- initially bare amorphous Al2O3, after replacing 7.2 O per nm² by 2 F each, reaction O(surface) + 2 HF(g) → 2 F(surface) + H2O(g), 1.11 nm² cell: HSE06//r2SCAN+rVV10 (remark: not checked against measurements; a rebuilt layer, which a real surface needn't reach; one patch of a glass that a learned potential made; the slab may be too thin) ΔEr averaged over coverage from 0 to this value -1.78 eV, ΔEr averaged over the coverage interval starting at 5.4 nm⁻² and ending at this coverage -1.38 eV
- beta-silicon nitride, N interstitial, charge -3, atom: Si with 4 N at 1.64 to 1.77 Å, 5.2 Å from the defect: r2SCAN net Bader charge on Si in the ground state 3.07 e, shift in the QTAIM atomic charge of Si from its value in the defect-free crystal -0.01 e
- wurtzite GaN (P63mc), Si on Ga's site next to a vacancy of N, net spin 0 μB at charge +2 and 1 μB at charge +1: HISS (remark: the pair isn't bound at some charges; such barriers missed their lab check, and real ones can be far lower) classical electron-capture energy barrier from the crossing of the configuration-coordinate curves, initial charge +2 0.13 eV, electron capture barrier from Marcus theory (initial charge state +2) 0.12 eV, ΔEb for hole capture, q = +1 (classical, from potential energy curves along the configuration coordinate) 1.65 eV, Marcus barrier for hole capture in charge state +1 1.39 eV
- SOCl2 adsorbed on amorphous HfO2 with 6.7 OH per nm², coverage 0.84 per nm², reacted: split into SO2Cl (with O from the surface, on Hf) and Cl (on Hf), 1 S-Cl bond opened: rev-vdW-DF2//r2SCAN+rVV10 (remark: not checked against measurements; one small patch, and a learned potential made the glass; other products may be lower) reactive adsorption energy E_ads vs. gas-phase adsorbate (more negative = stronger binding) -1.59 eV
- dissociation of adsorbed Ru(CH3)Cl3 into adsorbed RuCl3 and CH3 on the Al-terminated RuAl(100) surface: harmonic transition-state theory on optB88-vdW//rev-vdW-DF2 (remark: the same calculation in rev-vdW-DF2 missed its lab check on barriers; further bonds break past the saddle) log₁₀ of the forward rate constant kf (s⁻¹) at 200 °C 2.0, log₁₀ of the forward rate constant kf (s⁻¹) at 300 °C 3.8, log₁₀ of the forward rate constant kf (s⁻¹) at 400 °C 5.2
- 2×1-reconstructed clean Si(001), reaction Si2H6(g) → Si2H5* + H* (dissociative adsorption; Si2H5 goes to the C atom and H to the Si atom) at the two atoms of one dimer (bare Si and bare C), surface supercell of 2.36 nm²: r2SCAN+rVV10 (remark: not checked against measurements) adsorption energy before reaction, E(adsorbed) − E(separated) -0.45 eV, reaction energy relative to the separated reactants -2.43 eV
- (001)-oriented polar orthorhombic ZrO2 (space group Pca2_1) between short-circuited (110)-oriented molybdenum electrodes, monodomain film of 8 cation layers, body-centered cubic molybdenum strained to match it, abrupt interfaces, cubic fluorite as the nonpolar reference: LDA on r2SCAN+rVV10 geometries (remark: the same calculation in HSE06 missed its lab check) Schottky barrier for electrons ΦBn (P away from the contact) 1.20 eV, electron barrier Φe at the interface with positive bound polarization charge 1.01 eV, p-type SBH (polarization away from the interface) 2.60 eV, hole barrier Φh at the interface with positive bound polarization charge 2.80 eV
- elementary step (CH3)2NNH2* + O* → CH3N(CH2)NH2* + OH* on W(110): r2SCAN+rVV10//rev-vdW-DF2 (remark: the same calculation in rev-vdW-DF2 missed its lab check) barrier height from the separately adsorbed reactants 1.45 eV
- InCl(NC4H8) + Cl⁻ channel of DEA to gaseous InCl2(NC4H8), ligand: pyrrolidino: r2SCAN-D4//ωB97X-D3(BJ) (remark: not checked against measurements) 0 K thermochemical threshold energy -0.08 eV
- thermal ALD of Rh on Rh(111) using Rh(acac)(cod) and H2O2, doses: 10 Pa for 2 s then 100 Pa for 10 s, with 5 s purges, acac: acetylacetonate, cod: 1,5-cyclooctadiene: a mean-field microkinetic model on r2SCAN+rVV10//rev-vdW-DF2 (worse than guessing on published processes) (remark: this model missed its lab check; the model has no sink for the precursor's carbon, so any that stays limits growth; the slab's lower magnetic state isn't used; self-limited growth) net growth per cycle (GPC) of Rh at 300 °C 1.7 atoms/nm², net growth per cycle (GPC) of Rh at 400 °C 1.7 atoms/nm²
- monoclinic (P21/c) ZrO2 with Y on 3.12% of the cation sites and Nb on 3.12% of the cation sites, stress-free, one quasi-random Zr30YNbO64 cell: LDA (remark: not checked against measurements) direction-averaged optical permittivity 5.33
- Ru(acac)2(CO) adsorbed on Ru(10-11), acac: acetylacetonate: RPBE//rev-vdW-DF2 (remark: the same calculation in rev-vdW-DF2 missed its lab check; some starts fell apart, so it may be short-lived) E_form using solid Ru and CH4, H2O and H2 gases as references 14.14 eV
- CoSi2 (Fm-3m), fluorite-type structure, in uniaxial strain normal to (111), lateral lattice held: PBEsol true stress σ at a tensile strain of 18% 28.9 GPa, true stress σ at a tensile strain of 21% 31.8 GPa, true stress σ at a tensile strain of 24% 33.4 GPa
- thermal ALD of RhSi on Si-terminated MnP-type RhSi(011) (axes b < a < c) from Rh(acac)(CO)2, then SiH3Cl, doses: 10 Pa for 2 s then 100 Pa for 10 s, with 5 s purges, acac: acetylacetonate: a mean-field microkinetic model on rev-vdW-DF2 (worse than guessing on published processes) (remark: this model missed its lab check; growth from the precursor alone may be false; the precursor already loosens a ligand as it lands; the model has no sink for the precursor's carbon, so any that stays limits growth; some by-products' volatility is assumed; saturation is unsure, as dense layers rebuild the surface; no growth of RhSi, with solid C favoured; that may be false, as this functional puts deposition too far uphill) net growth per cycle (GPC) of Rh at 100 °C 0.00 atoms/nm², net growth per cycle (GPC) of Si at 100 °C 0.00 atoms/nm²
- Si(100)-(2×1) with two H atoms per dimer, one at each end, F atom (in CHF2; bonded to C; one of 2 alike) of reacted CF2 (turned into CHF2 (with H from the slab, on Si)), adsorbed at an areal density of 0.85/nm²: HSE06 ΔSCF on r2SCAN+rVV10 geometries (remark: not checked against measurements; other products may be lower) F 1s core-level shift (CLS) from the line of F bound to C in gas-phase CF2 -4.23 eV
- polar orthorhombic (Pca21) HfO2 with uncompensated vacancies on 3.12% of the O sites, stress-free, Hf32O62 cell: r2SCAN+rVV10 mean Born effective charge on Hf atoms 5.13 e, mean Born effective charge on O atoms -2.65 e
- tetragonal (P42/nmc) ZrO2 co-doped with Y on 3.12% and Ga on 3.12% of the cation sites, with compensating vacancies on 1.56% of the O sites, zero stress, one Zr30YGaO63 special quasirandom structure (SQS): r2SCAN+rVV10 effective CN of Y 7.8, mean interatomic distance from Y to its bonded neighbors 2.320 angstrom, effective CN of Zr 6.6, mean interatomic distance from Zr to its bonded neighbors 2.152 angstrom, effective CN of Ga 4.0, mean interatomic distance from Ga to its bonded neighbors 1.884 angstrom
- AlN (P63mc), ordered alloy with Fe on 1 of 8 Al sites, wurtzite structure, neutral Al7FeN8 cell of symmetry P3m1, in tension along [0001], other stresses relaxed: RPBE (remark: not checked against measurements; earlier instabilities weren't tested) ideal tensile strength (ITS, first local maximum in true stress) 34.1 GPa, engineering strain corresponding to the ideal tensile strength 15 %, relative change in theoretical tensile strength σth vs. the pure host -4.1 %
- amorphous indium gallium zinc oxide with an atomic ratio of In:Ga:Zn = 5:1:3, In atom (neighbours O at 2.07, 2.08, 2.12 and 2.15 Å; nearest metal Zn at 3.04 Å; 2.39 Å from the defect) at an O vacancy (charge +2; the missing O was bonded to 2 In and 1 Zn; nearest metals Zn at 2.0 Å, In at 2.4 Å, In at 2.5 Å, In at 3.4 Å and In at 3.5 Å): LAK on r2SCAN geometries (remark: such values missed their lab check, which had only other elements; a learned potential made the glass) ¹¹⁵In NQCC (C_Q) 320 MHz, quadrupolar asymmetry 0.57
- Mo (Im-3m), W on Mo's site at the top of the slip by 1/2[11-1] on (112): r2SCAN Bader charge of W at the site nearest the fault plane -0.17 e, shortest interatomic distance from W at the site adjacent to the fault plane (closest site) 2.705 angstrom, net atomic charge of W from Bader analysis, far from the fault -0.18 e, W nearest-neighbour distance far from the fault plane 2.73 angstrom, ΔV_rel at a site remote from the fault plane 0.3 Å³
- clean Pt(111), 3-hexyne adsorbed, supercell area of 1.07 nm²: rev-vdW-DF2//r2SCAN+rVV10 (remark: this method missed its lab check on desorption; its electronic state is in doubt) molecular adsorption energy (negative if bound) -2.85 eV
- (001)-oriented silicon with a chemisorbed hydrogen adlayer (2×1 reconstruction), reaction SiH3CH3(g) + H* → SiH2CH3* + H2(g) (exchange with a surface group; the two bonds swap partners) at a surface Ge atom next to Si, simulation cell of area 2.36 nm²: r2SCAN+rVV10 d(Si–Ge) of the new bond in the product 2.38 angstrom
- gas-phase reaction LaCp3(NCMe) → LaCp3 + MeCN, NCMe: acetonitrile: PBE0-D3(BJ) initial-state La-N bond length for the ligand that is lost 2.675 angstrom, total WMBO to the leaving ligand 0.32, compliance-based force constant of the bond that breaks 49 N/m, atoms-in-molecules (AIM) charge on the leaving ligand in the reactant 0.02 e, electronic dissociation energy with fragments kept at their geometries in the reactant 73 kJ mol⁻¹
- m-zirconium oxide, complex formed by a H interstitial defect and substitutional F on the O site, charge 0, at a 3-fold site of O, C1 symmetry, atom: the defect's F, with 1 H, 3 Zr and 5 O as neighbours: r2SCAN Einstein frequency along the stiffest axis (all other atoms fixed) 438 cm⁻¹, Einstein-oscillator wavenumber ν̃_E for one atom vibrating along its second-stiffest axis in an otherwise rigid lattice 333 cm⁻¹, ν̃_E (softest axis, all other atoms fixed) 271 cm⁻¹
- rhombohedral yttrium oxyfluoride, As interstitial defect: HSE06 (remark: the guest may have taken a host atom's site) shortest As–O separation, defect charge +5 1.68 angstrom, shortest As–O separation, defect charge +3 1.79 angstrom, shortest As–Y separation, defect charge -3 2.53 angstrom
- amorphous WO3 with 4.1 × 10¹⁴ OH/cm² (model of W native oxide), reaction MoOCl4 → MoOCl3* + Cl*, supercell area of 1.46 nm²: r2SCAN+rVV10 (remark: one patch of a glass that a learned potential made) Mo–O separation at the saddle point for the bond that forms 1.92 angstrom, Cl–W separation at the saddle point for the bond that forms 3.58 angstrom, Mo–Cl separation at the saddle point for the bond that breaks 2.43 angstrom, TS imaginary frequency (lower bound) 37 cm⁻¹
- SiOCN (amorphous, 11 at% H, model formula Si40O40N18C10H14), reaction Si-C + H2 → Si-H + H-C of one molecule with one Si-C bond, at one 1.98 Å bond picked for a low transition state, with the attacked Si bonded to 2 O, 1 N and 1 C, and the leaving C to 2 H and 2 Si at angles of 97°, 109° and 140° to the bond: r2SCAN+rVV10 (remark: not checked against measurements; the glass is a bond-switching model) pre-reactive complex energy relative to the separated reactants (free molecule and empty glass) -0.12 eV
- gas-phase dissociative electron attachment e⁻ + ZnCl(hfac) → ZnCl⁻ + hfac, hfac: hexafluoroacetylacetonato: B2GP-PLYP-D3(BJ)//ωB97X-D3(BJ) (remark: not checked against measurements) 0 K thermochemical threshold energy 2.34 eV
- gas-phase reaction H2O + cyclo[NHSiH2NHSiH2] → NH2SiH2NHSiH2OH, second reactant: a molecular model of a silazane ring of two Si; surface modeled: silicon nitride: PBE0-D3(BJ)//ωB97X-D3(BJ) (remark: not checked against measurements; a structure keeps a stray imaginary mode) ΔH‡(298 K) relative to separated reactants on the singlet surface 44.0 kJ mol⁻¹
- amorphous InGaZnO4 surface with an OH density of 6.9 nm⁻², reaction O-H* + O-ZnEt* → (O)2Zn* + C2H6 (later ligand exchange; following O-H* + ZnEt2 → O-ZnEt* + C2H6; the grafted Zn is bonded to two O of the surface), surface supercell of 1.16 nm²: transition-state theory on r2SCAN+rVV10 (remark: this method missed its lab check on barriers; a higher saddle may lie on the way; may be largely strain; one patch of a glass that a learned potential made) log10(k/s⁻¹) at 100 °C -9.0, log10(k/s⁻¹) at 200 °C -4.4, log10(k/s⁻¹) at 300 °C -1.5, log10(k/s⁻¹) at 400 °C 0.6
- scandium trialuminide (Pm-3m), free-standing 1.89 nm thick (111) film, 8-atomic-layer slab, ordered N adsorption on the top side at a coverage of 3.5 × 10¹⁴ atoms/cm²: PBEsol on rescaled r2SCAN geometries (remark: this method missed its lab check on elements' work functions) average work function of the top and bottom surfaces 4.54 eV
- CaNiGa2 (Cmcm), r2SCAN-relaxed structure, a < c < b: LAK G/A (ballistic) across (001) 0.684 ×10¹⁵ S/m², G/A (ballistic) across (100) 0.611 ×10¹⁵ S/m², G/A (ballistic) across (010) 0.416 ×10¹⁵ S/m², G/A (ballistic) across (110) 0.597 ×10¹⁵ S/m², G/A (ballistic) across (101) 0.629 ×10¹⁵ S/m², G/A (ballistic) across (011) 0.638 ×10¹⁵ S/m²